First-principles data

TaAlB$_{4}$ in No. 191 by r2SCAN → mass density 7.89 g/cm³, energy relative to the most stable decomposition products 46 meV atom⁻¹, cohesive energy per atom 6.43 eV per atom, electronic DOS g(E$_{F}$) 0.12 per eV per atom
gamma-Y2Si2O7 in P21/c by r2SCAN → mass density 4.05 g/cm³, energy relative to the most stable decomposition products -22 meV atom⁻¹, cohesive energy per atom 6.89 eV per atom; vs experiment: density = 4.04 g/cm³ (γ, theoretical (X-ray) density)
magnesium dihydride (MgH$_{2}$) in No. 61 by r2SCAN → mass density 1.63 g/cm³, energy relative to the most stable decomposition products 47 meV atom⁻¹, cohesive energy per atom 2.35 eV per atom; vs experiment: MgH2 (P42/mnm): density = 1.45 g/cm³, cohesive energy = 2.27 eV per atom
CsIn$_{3}$O$_{5}$ in No. 62 by r2SCAN → mass density 6.56 g/cm³, energy relative to the most stable decomposition products -23 meV atom⁻¹, cohesive energy per atom 4.25 eV per atom
Bi2InO4F in P2/m by r2SCAN → mass density 8.59 g/cm³, energy relative to the most stable decomposition products 46 meV atom⁻¹, cohesive energy per atom 4.06 eV per atom
Mn$_{3}$ClF$_{5}$ in No. 65 by r2SCAN+U → mass density 3.79 g/cm³, energy relative to the most stable decomposition products 37 meV atom⁻¹
Sr2Au3Cd5 in Cmc21 by r2SCAN → mass density 9.11 g/cm³, energy relative to the most stable decomposition products 30 meV atom⁻¹, cohesive energy per atom 2.40 eV per atom, electronic DOS g(E$_{F}$) 0.46 per eV per atom
Sc2TiN3 in C2/m by r2SCAN → mass density 4.69 g/cm³, energy relative to the most stable decomposition products 4 meV atom⁻¹, cohesive energy per atom 6.62 eV per atom, electronic DOS g(E$_{F}$) 0.24 per eV per atom
BaZn2O3 in Immm by r2SCAN → mass density 6.53 g/cm³, energy relative to the most stable decomposition products 25 meV atom⁻¹
Sc$_{4}$AsSe$_{3}$ in No. 139 by r2SCAN → mass density 5.00 g/cm³, energy relative to the most stable decomposition products 11 meV atom⁻¹, cohesive energy per atom 5.11 eV per atom, electronic DOS g(E$_{F}$) 0.45 per eV per atom
Pd$_{30}$In$_{2}$Bi$_{8}$O in No. 123, no spin by r2SCAN → mass density 12.29 g/cm³, cohesive energy per atom 3.90 eV per atom, electronic DOS g(E$_{F}$) 0.386 per eV per atom
Y$_{2}$NiBi$_{4}$ in No. 115 by r2SCAN+rVV10 → mass density 9.54 g/cm³, energy relative to the most stable decomposition products 28 meV atom⁻¹, cohesive energy per atom 4.02 eV per atom, electronic DOS g(E$_{F}$) 0.43 per eV per atom